Simulation summary

r2SCAN gives a neutral Sr-on-Ba antisite defect in Ba₄O₁₂Sn₃Sr in Im3̄m, #229 (supercell size: 40 atoms) a near-Fermi-level density of states (DOS, window half-width ≈ 0.4 eV) of 0.761 states/eV per atom. WC gives Al₆La₂Pd₅Pt₃ in Pm, #6 a near-Fermi-level density of states (DOS, window half-width ≈ 0.4 eV) of 0.471 states/eV per atom. r2SCAN gives Ag incorporated on the Au sublattice in Au₂Nb₃ in I4/mmm, #139 (1-in-10 replacement) a near-Fermi-level density of states (DOS, window half-width ≈ 0.4 eV) of 0.620 states/eV per atom. PBEsol predicts that Fe₄P₄TaV₃ in Pm, #6 has a near-Fermi-level density of states (DOS, window half-width ≈ 0.4 eV) of 0.751 states/eV per atom and an E_mix (ref. VFeP and TaFeP, both Pnma) of 4.613 meV per atom. LDA predicts that Ni incorporated on the Au sublattice in Au₂Cu in I4/mmm, #139 (1-in-18 replacement) (remark: doubtful: the cells may differ in a second way, such as a distortion that only some of them made, so their differences needn't come from the stated change) has a near-Fermi-level density of states (DOS, window half-width ≈ 0.4 eV) of 0.314 states/eV per atom. PBEsol predicts that Te incorporated on the Sb sublattice in AgMgSb in I4̄c2, #120 (1-in-8 replacement) has a near-Fermi-level density of states (DOS, window half-width ≈ 0.4 eV) of 0.166 states/eV per atom. r2SCAN predicts that a neutral Mo-site vacancy (14-fold site) in Mo₄Nb₃W in P4/mmm, #123 (supercell size: 32 atoms) has a near-Fermi-level density of states (DOS, window half-width ≈ 0.4 eV) of 0.675 states/eV per atom. r2SCAN predicts that Fe5Ni3B4 in Amm2 has a near-Fermi-level density of states (DOS, window half-width ≈ 0.4 eV) of 0.543 states/eV per atom, a spin polarisation near the Fermi level of -53.21 % and a highest spin moment of any atom of 2.681 μ_B. HSE06 predicts that Mo6C2AsP in Amm2 has a near-Fermi-level density of states (DOS, window half-width ≈ 0.4 eV) of 0.531 states/eV per atom. BEEF-vdW gives Y incorporated on the Mo sublattice in D019 Co₃Mo (1-in-6 replacement) a near-Fermi-level density of states (DOS, window half-width ≈ 0.4 eV) of 0.978 states/eV per atom, a spin polarisation near the Fermi level of -11.83 %, a net spin magnetization integrated over the cell of 6.829 μ_B and a highest spin moment of any atom of 0.536 μ_B. PBEsol predicts that Bi₂Ni₃Se₂ in I2₁3, #199 has a near-Fermi-level density of states (DOS, window half-width ≈ 0.4 eV) of 0.387 states/eV per atom. PBEsol predicts that VTa2Si2 in P4/mbm has a near-Fermi-level density of states (DOS, window half-width ≈ 0.4 eV) of 0.637 states/eV per atom. PBEsol predicts that neutral interstitial As in As₂ScY₂ in P4/mbm, #127 (supercell size: 30 atoms) has a near-Fermi-level density of states (DOS, window half-width ≈ 0.4 eV) of 0.624 states/eV per atom. PBEsol predicts that a neutral V vacancy in V6RhGa in Pm-3 (32-atom cell) has a near-Fermi-level density of states (DOS, window half-width ≈ 0.4 eV) of 1.080 states/eV per atom. r²SCAN+SOC predicts that a neutral Cu-site vacancy (site 1 of 3) in Cu₃Mg₄Rh in P4/mmm, #123 (supercell size: 32 atoms) has a near-Fermi-level density of states (DOS, window half-width ≈ 0.4 eV) of 0.379 states/eV per atom. PBEsol gives a neutral N-site vacancy (next to 4 Mo and 1 Ta) in MoN₃Ta₂ in Pmc2₁, #26 (supercell size: 24 atoms) a near-Fermi-level density of states (DOS, window half-width ≈ 0.4 eV) of 0.330 states/eV per atom. HSE06 predicts that Y2PtSi3 in P6/mmm has a near-Fermi-level density of states (DOS, window half-width ≈ 0.4 eV) of 0.274 states/eV per atom. optB88-vdW predicts that Ge₄NiPt₄Ru in Amm2, #38 has a near-Fermi-level density of states (DOS, window half-width ≈ 0.4 eV) of 0.483 states/eV per atom. HSE06 predicts that a neutral Ga-site vacancy in Ga₂InRuSc₄ in R3̄m, #166 (supercell size: 32 atoms) has a near-Fermi-level density of states (DOS, window half-width ≈ 0.4 eV) of 0.335 states/eV per atom. r2SCAN gives Hf2Mo4CN5 in C2 a near-Fermi-level density of states (DOS, window half-width ≈ 0.4 eV) of 0.357 states/eV per atom. MVS predicts that Zn incorporated on the In sublattice in CInY₂Zr in P4/mmm, #123 (1-in-6 replacement) has a near-Fermi-level density of states (DOS, window half-width ≈ 0.4 eV) of 0.396 states/eV per atom. MS-B86bl gives a neutral Si vacancy (site 4 of 5) in Ru8GeSi7 in P4/mmm (32-atom cell) a near-Fermi-level density of states (DOS, window half-width ≈ 0.4 eV) of 0.272 states/eV per atom. HISS predicts that a neutral Ti-on-Hf antisite defect (site 3 of 5) in ordered Hf₀.₆₂₅Ti₀.₃₇₅C in P1, #1 (supercell size: 48 atoms) has a near-Fermi-level density of states (DOS, window half-width ≈ 0.4 eV) of 0.089 states/eV per atom. PBEsol gives Ba incorporated on the Sr sublattice (site 2 of 2) in O₉RuSr₃Ti₂ in P3̄m1, #164 (1-in-6 replacement) a near-Fermi-level density of states (DOS, window half-width ≈ 0.4 eV) of 0.223 states/eV per atom, a spin polarisation near the Fermi level of -32.88 %, a net spin magnetization integrated over the cell of 3.997 μ_B and a highest spin moment of any atom of 1.149 μ_B. HISS predicts that Ag incorporated on the Ni sublattice in Al₆Co₃Ni₂Rh in Fmmm, #69 (1-in-4 replacement) has a near-Fermi-level density of states (DOS, window half-width ≈ 0.4 eV) of 0.181 states/eV per atom, a spin polarisation near the Fermi level of 10.55 %, a net spin magnetization integrated over the cell of 8.346 μ_B and a highest spin moment of any atom of 1.652 μ_B. r2SCAN gives Mo incorporated on the Bi sublattice in Bi₃La₈SeTe₄ in R3̄m, #166 (1-in-6 replacement) a near-Fermi-level density of states (DOS, window half-width ≈ 0.4 eV) of 0.494 states/eV per atom. TM predicts that a neutral vanadium-site vacancy (site 3 of 3) in ordered V₃W₀.₅Mo₀.₅ in P4/mmm, #123 (supercell size: 32 atoms) has a near-Fermi-level density of states (DOS, window half-width ≈ 0.4 eV) of 1.294 states/eV per atom. PBEsol predicts that a neutral Yb-site vacancy in P₂Ru₂Yb in I4/mmm, #139 (supercell size: 25 atoms) (remark: doubtful) has a near-Fermi-level density of states (DOS, window half-width ≈ 0.4 eV) of 1.849 states/eV per atom. rVV10 predicts that a neutral S-on-As antisite defect in gersdorffite (AsNiS) in P2₁3, #198 (supercell size: 24 atoms) has a near-Fermi-level density of states (DOS, window half-width ≈ 0.4 eV) of 0.531 states/eV per atom. r2SCAN gives Ca4Ag3Ge in R-3m a near-Fermi-level density of states (DOS, window half-width ≈ 0.4 eV) of 0.420 states/eV per atom. HSEsol gives Pt₃Rh₈ in C2/m, #12 a near-Fermi-level density of states (DOS, window half-width ≈ 0.4 eV) of 1.044 states/eV per atom. PBEsol predicts that Al substituting for O (site 3 of 9) in Ba2Ru7O18 in P-1 (1 in 18) has a near-Fermi-level density of states (DOS, window half-width ≈ 0.4 eV) of 0.554 states/eV per atom.